DFT results

We ran r²SCAN on triclinic C1 Ge1 O7 Y2 in P-1 (600 K) and found that its lattice contribution to the thermal conductivity parallel to a is 2.2 W/m·K, its κ_ph ∥ b is 1.9 W/m·K and its lattice thermal conductivity along [001] is 1.9 W/m·K.

We ran PBEsol+U on ilmenite-type NiMnO3 and found that its highest infrared-active longitudinal optical mode frequency is 683 1/cm.

When RbCuO in I4/mmm is calculated with r²SCAN, the linear thermal expansion coefficient α_a at 300 K is 16.5 ×10⁻⁶ K⁻¹, the coefficient of linear thermal expansion (CLTE) parallel to b at 300 K is 16.5 ×10⁻⁶ K⁻¹ and the lattice thermal expansion coefficient (1/c)(dc/dT) at 300 K is 26.0 ×10⁻⁶ K⁻¹.

When monoclinic Hf1 S5 Se1 Zr1 in Pm (600 K) is calculated with r²SCAN+rVV10, the frequency ω at which the normalized cumulative κ_L reaches 50% is 51 1/cm and the frequency ω at which the normalized cumulative κ_L reaches 90% is 129 1/cm.

We ran r²SCAN on HfAl4C4 in P-3m1 and found that its phonon cutoff energy is 110 meV.

We ran r²SCAN+rVV10 on orthorhombic Cs3 Fe2 S4 in Pnma (300 K) and found that its lattice thermal conductivity along the a axis within a single 100 nm grain is 0.44 W/m·K, its grain-interior phonon thermal conductivity parallel to b at 100 nm grain size is 0.82 W/m·K and its lattice thermal conductivity along the c axis within a single 100 nm grain is 0.32 W/m·K.

When Sr3GeS4 in Pmn21 is calculated with r²SCAN+rVV10 (remark: has imaginary modes), the most negative vibrational frequency of the lattice is -40 1/cm, the frequency of the highest phonon mode is 313 1/cm and the highest zone-centre LO frequency is 313 1/cm.

We ran r²SCAN+rVV10 on monoclinic Ca4 Se5 Sr1 in C2/m and found that its Ca–Se nearest-neighbor distance is 2.93 Å and its Sr–Se nearest-neighbor distance is 3.05 Å.